First-principles data

Hg₂Ge₂As₃P in C2, monoclinic by r2SCAN + spin-orbit coupling (remark: The undoped crystal's own electrons and holes change the coefficient by 10 μV/K or more up to 10¹⁹ per cm³ at 300 K, up to 10¹⁹ at 600 K and up to 10²⁰ at 900 K, and the second set's often at heavier doping and lower temperature too. Those values, of which some even have their sign reversed, hang on the gap, and on giving electrons and holes the same relaxation time. r2SCAN usually makes a gap too narrow. HSE06 gives these bands a gap of 0.04 eV) => undoped Seebeck coefficient at 300 K in the density-of-states scattering model -143 μV/K, undoped Seebeck coefficient at 600 K in the density-of-states scattering model -99 μV/K, undoped Seebeck coefficient at 900 K in the density-of-states scattering model -72 μV/K